Simulation summary

When hcp Fe [P63/mmc] (+3% [11-20] uniaxial strain) is calculated with AM05 (remark: doubtful), the DOS near E_F (about ±0.2 eV) is 1.270 states/eV per atom and the mean carrier speed at the Fermi energy is 3.525 10⁵ m/s.
When trigonal ordered Sn0.25Si0.75 [P3m1] (at the lattice parameters of GeSi3) is calculated with LDA, the K_0 is 124 GPa.
We ran PBEsol on M'-YTaO4 [P2/c] (+3% biaxial strain in the (100) plane) and found that its average electron effective mass is 1.85 m_e.
We ran PBEsol on cubic Al3BN4 [P-43m] (biaxial ε_∥ = +2.4%, (001) plane) and found that its directionally averaged hole effective mass (harmonic mean) is 0.791 m_e, its strain energy per atom is 10.83 meV atom⁻¹ and its average of the two in-plane principal stresses (tension taken as positive) is 7.675 GPa.
When monoclinic Ni2NbZr [Pm] is calculated with r2SCAN, the unit-cell edge length a is 3.194 Å, the b lattice parameter is 3.972 Å, the unit cell dimension c is 5.118 Å, the mass density is 8.092 g/cc, the average nearest-neighbor distance is 2.568 Å and the conventional unit cell angle β is 107.7 deg.
We ran PBE on Zn4GeSiO8 [I-4] (-1% uniaxial strain along [110]) and found that its unit cell dimension c is 6.666 Å, its mass density is 4.796 g/cc, its average nearest-neighbor distance is 1.791 Å, its smallest first-neighbour distance of germanium is 1.776 Å, its maximum first-shell bond length around germanium is 1.778 Å and its average transverse strain is 0.339 %.
We ran PBE on triclinic ordered LiInSi0.5Ge1.5O6 [P1] and found that its formation energy from the elements is -1.91 eV/atom.
We ran PBE on tetragonal ordered Mg0.5Zn0.5Se [P4/mmm] and found that its K_0 is 65 GPa.